HSE06 run on Ba2Ir2S3O (Pm) (remark: doubtful: it includes the strain energy of another functional's geometry) finished: mixing energy relative to BaIrO2 and BaIrS2 in the Cmcm structure = 69.73 meV per atom